Computed values

Within r2SCAN ΔSCF on r2SCAN+rVV10 geometries, a surface Hf atom (bonded to 5 O, and to F of the adsorbate; 1.4 Å below the adsorbate-free surface's top heavy atom) beside reacted WF6 (split into F5H2NW (with NH2 from the slab, on Hf and O) and F (on Hf)) on aminated monoclinic HfO2(001) (bridging NH2: 3.8 nm⁻², bridging OH: 3.8 nm⁻²) (adsorbed at a surface density of 0.95 × 10¹⁴ per cm²) (remark: its lab check passed, but had no case like this; the surface is metastable, as it has a lower form; other products may be lower; less sure for a transition metal in a compound) is found to have a core-level Hf 4f7/2 binding-energy shift (relative to the substrate's own line) of 0.01 eV, an initial-state part of the Hf 4f7/2 shift (relative to the substrate's own line) of -0.23 eV and a final-state (screening) part of the Hf 4f7/2 shift (relative to the substrate's own line) of 0.24 eV.